Task: estimate the r2SCAN result for orthorhombic Ba<sub>3</sub>LaO<sub>4</sub> (space group No. 31).
Answer: electron occupation of the 5p subshell per barium atom 5.9, occupied Ba 5p band centre relative to the VBM -13.78 eV, electron occupation of the 5d subshell per lanthanum atom 1.3, occupied La 5d band centre relative to the VBM -4.23 eV, electron occupation of the 4f subshell per lanthanum atom 0.2 and occupied La 4f band centre relative to the VBM -3.77 eV

Q: What does r2SCAN + spin-orbit coupling give for conduction electrons in hexagonal ordered MoSe<sub>0.5</sub>S<sub>1.5</sub> (space group No. 187) (remark: The undoped crystal's own electrons and holes change the coefficient by 10 μV/K or more up to 10¹⁹ per cm³ at 900 K, and the second set's often at heavier doping and lower temperature too. Those values hang on the gap, and on giving electrons and holes the same relaxation time. r2SCAN usually makes a gap too narrow)?
A: The peak thermoelectric power factor per relaxation time at 300 K is 13 ×10¹⁰ W/(m K² s), the peak thermoelectric power factor per relaxation time at 600 K is 34 ×10¹⁰ W/(m K² s) and the peak thermoelectric power factor per relaxation time at 900 K is 57 ×10¹⁰ W/(m K² s).

Q: What does HSE06 + spin-orbit coupling give for conduction electrons in monoclinic La<sub>2</sub>Ti<sub>2</sub>O<sub>5</sub>Se<sub>2</sub> (space group No. 12)?
A: The peak thermoelectric power factor per relaxation time at 300 K for a thermopower magnitude of 100 μV/K or more is 5.0 ×10¹⁰ W/(m K² s).

Task: estimate the r2SCAN result for iridium-193 Mössbauer spectra of tetragonal Ca<sub>2</sub>Rh<sub>3</sub>IrGe<sub>4</sub> (space group No. 115).
Answer: Ir Mössbauer ΔE<sub>Q</sub> 0.61 mm/s, EFG tensor eigenvalue V<sub>zz</sub> for Ir 3.98 ×10²¹ V/m² and η<sub>Q</sub>(Ir) 0.00

Q: What does GW (G₀W₀@r2SCAN) give for La2Cu2O2TeSe (space group P4mm)?
A: The computed E<sub>g</sub> is 2.49 eV.

Q: What does r2SCAN give for cubic Ca<sub>6</sub>Pb<sub>2</sub>N (space group No. 225)?
A: The DOS(E<sub>F</sub>) (with SOC) is 0.014 per eV per atom.

Q: What does r2SCAN + spin-orbit coupling give for orthorhombic V<sub>6</sub>Fe<sub>5</sub>Ru (space group No. 71)?
A: The m<sub>L</sub>(Ru) with spins along the a direction is 0.024 Bohr magnetons and the local orbital moment on Ru for spin quantisation along the c axis is 0.020 Bohr magnetons.

Task: estimate the r2SCAN shifted to the HSE06 gap result for monoclinic Li<sub>2</sub>AgTcCl<sub>8</sub> (space group No. 12).
Answer: direct absorption coefficient at 589 nm 15 per μm

Task: estimate the HSE06 + spin-orbit coupling result for monoclinic Cu<sub>2</sub>ZrSeS<sub>2</sub> (space group No. 12).
Answer: Seebeck coefficient α at 600 K without doping 96 uV/K and Seebeck coefficient α at 900 K without doping 38 uV/K

Q: What does r2SCAN give for monoclinic PtSiBi (space group No. 12)?
A: The EFG tensor eigenvalue V<sub>zz</sub> for Pt is -2.94 ×10²¹ V/m² and the η<sub>Q</sub>(Pt) is 0.28.

Q: What does r2SCAN give for tetragonal CaLa<sub>2</sub>YIr (space group No. 123)?
A: The magnitude of C<sub>Q</sub>(La) is 33.2 MHz, the highest ν<sub>NQR</sub>(La) is 6.84 MHz, the EFG tensor eigenvalue V<sub>zz</sub> for Ir is -26.0 ×10²¹ V/m² and the η<sub>Q</sub>(Ir) is 0.00.

Task: estimate the r2SCAN+rVV10 with HSE06 band edges result for interstitial In in CuInTe2 (space group I-42d) (in the growth that favours it most).
Answer: defect formation energy at mid-gap 2.22 eV

Task: estimate the r2SCAN result for tetragonal SrMgTiPt<sub>2</sub> (space group No. 119).
Answer: EFG tensor eigenvalue V<sub>zz</sub> for Pt -26.4 ×10²¹ V/m² and η<sub>Q</sub>(Pt) 0.33

Q: What does r2SCAN + spin-orbit coupling give for CoIr6Pt (space group C2/m)?
A: The local orbital moment on Co with [1 0 −0.02] as the spin quantisation axis is 0.047 Bohr magnetons and the m<sub>orb</sub>(Co) for M ∥ b is 0.070 Bohr magnetons.

Task: estimate the r2SCAN+rVV10 result for the 2D heterostructure GeBi<sub>2</sub>Te<sub>4</sub>/Bi<sub>2</sub>Te<sub>2</sub>Se.
Answer: interface dipole -0.024 eV

Q: What does HSE06 + spin-orbit coupling give for AlP0.8125Sb0.1875/GaAs on GaAs(001) (remark: the electron barrier from the first layer into the second and hole barrier from the first layer into the second missed their lab checks)?
A: The conduction band offset ΔE<sub>c</sub> (positive if lower in AlP<sub>0.8125</sub>Sb<sub>0.1875</sub>) is 0.169 eV.

Q: What does r2SCAN+U give for monoclinic Sr<sub>2</sub>La<sub>3</sub>Ti<sub>2</sub>O<sub>10</sub> (space group No. 6)?
A: The electron occupation of the 2p subshell per oxygen atom is 5.0 and the occupied O 2p band centre relative to the VBM is -4.64 eV.

Task: estimate the r2SCAN result for orthorhombic SmCrS<sub>3</sub> (space group No. 62).
Answer: Curie-Weiss temperature Θ<sub>CW</sub> (4f moments not included) -60 K and maximum magnon propagation speed 12 km/s

Q: What does r2SCAN+rVV10 give for monoclinic PaOBr (space group No. 10)?
A: The magnetic moment is 0.00 μB/atom.

Task: estimate the r2SCAN + spin-orbit coupling result for tetragonal Zr<sub>2</sub>MnPt<sub>3</sub>Si<sub>4</sub> (space group No. 115).
Answer: local orbital moment on Zr for spin quantisation along the c axis -0.004 Bohr magnetons and local orbital moment on Mn for spin quantisation along the c axis 0.026 Bohr magnetons

Task: estimate the r2SCAN result for gold-197 Mössbauer spectra of cubic Ti<sub>6</sub>AuZn (space group No. 200).
Answer: Au Mössbauer ΔE<sub>Q</sub> -0.09 mm/s, EFG tensor eigenvalue V<sub>zz</sub> for Au -0.85 ×10²¹ V/m² and η<sub>Q</sub>(Au) 0.11

Task: estimate the r2SCAN + spin-orbit coupling result for hexagonal TiCrGaC (space group No. 187).
Answer: MCA constant 0.13 MJ/m³, E<sub>MCA</sub> 0.040 meV per magnetic atom, anisotropy field 0.79 T, magnetic hardness parameter κ 1.00 and BH_max limit 32 kJ/m³

Q: What does HSE06 give for a Va<sub>O</sub> center in two-layer pseudowollastonite (CaSiO<sub>3</sub>) (8f lattice site located at 0.23, 0.4, 0.39) (remark: further charges may be stable)?
A: The (+2/+1) thermodynamic transition level above the valence band edge is 2.62 eV and the (+2/+1) thermodynamic transition level below the conduction band edge is 3.92 eV.

Q: What does r2SCAN give for monoclinic Sr<sub>8</sub>PdPtAu<sub>2</sub> (space group No. 10)?
A: The EFG tensor eigenvalue V<sub>zz</sub> for Pt is -2.51 ×10²¹ V/m² and the η<sub>Q</sub>(Pt) is 0.86.

Task: estimate the r2SCAN result for Ta2IrGa3 (space group P63/mmc).
Answer: magnitude of C<sub>Q</sub>(Ir) 49.6 MHz and highest ν<sub>NQR</sub>(Ir) 24.8 MHz

Q: What does r2SCAN+rVV10 give for osmium-189 Mössbauer spectra of monoclinic Os<sub>2</sub>NBr<sub>8</sub> (space group No. 12)?
A: The Os Mössbauer isomer shift with respect to the ¹⁸⁹Ir source is -0.09 mm/s, the Mössbauer quadrupole coupling of osmium is -7.99 mm/s, the EFG tensor eigenvalue V<sub>zz</sub> for Os is -11.2 ×10²¹ V/m² and the η<sub>Q</sub>(Os) is 0.51.

Task: estimate the GW (G₀W₀@r2SCAN) result for Cu3PSe2S2 (space group Pmn21).
Answer: computed E<sub>g</sub> 1.48 eV

Q: What does HSE06 give for a Mo<sub>In</sub> center in InP?
A: The zero-phonon transition energy for hole capture by the q = 0 defect is 0.98 eV, the Franck–Condon relaxation energy on hole trapping by the 0 charge state is 0.13 eV, the emission maximum assuming radiative hole capture by a center of charge 0 is 0.85 eV and the emission FWHM at 300 K for hole capture in charge state 0 is 0.19 eV.

Q: What does r2SCAN with HSE06 band edges give for a Co<sub>Nb</sub> center in orthorhombic BaNb<sub>2</sub>O<sub>6</sub> (space group No. 55) (growth conditions most conducive to defect formation)?
A: The defect formation energy at mid-gap is 1.96 eV.

Task: estimate the r2SCAN+rVV10 and r2SCAN result for tetragonal Mg<sub>2</sub>HgZnSe<sub>4</sub> (space group No. 121).
Answer: polaron-renormalised hole mass 1.1 m₀

Q: What does HSE06 give for monoclinic Na<sub>4</sub>PtO<sub>4</sub> (space group No. 12)?
A: The largest sphere-integrated Pt moment magnitude is 0.72 Bohr magnetons and the largest sphere-integrated O moment magnitude is 0.35 Bohr magnetons.

Task: estimate the r2SCAN + spin-orbit coupling result for CrMnNi2 (space group I-4m2).
Answer: local orbital moment on Cr for spin quantisation along the c axis 0.002 Bohr magnetons, local orbital moment on Mn for spin quantisation along the c axis 0.012 Bohr magnetons, m<sub>L</sub>(Cr) with spins along the a direction 0.002 Bohr magnetons and m<sub>L</sub>(Mn) with spins along the a direction 0.015 Bohr magnetons